Simulation summary

Compound & Symmetry & Theory & Remark & Alloy formation enthalpy from the Fm-3m parent compounds NaF and NaBr [meV per atom] \\
\hline
Na4BrF3 & Pm-3m, #221 & MS2 & doubtful: it includes the strain energy of another functional's geometry & 212.0 \\
Na2BrF & P4/mmm, #123 & MS2 & doubtful: it includes the strain energy of another functional's geometry & 212.8 \\